We ran DFT (PBEsol) on a random distribution of interstitial boron in RuAl [Pm-3m] (6.1 defects per 100 lattice sites) and found that its smallest nearest-neighbour separation between boron atoms is 3.01 Å, its minimum interatomic distance r$_{min}$ for B-Al pairs is 1.96 Å, its minimum interatomic distance r$_{min}$ for B-Ru pairs is 1.98 Å, its smallest nearest-neighbour separation between aluminum atoms is 2.42 Å, its minimum interatomic distance r$_{min}$ for Al-Ru pairs is 2.38 Å and its smallest nearest-neighbour separation between ruthenium atoms is 2.83 Å.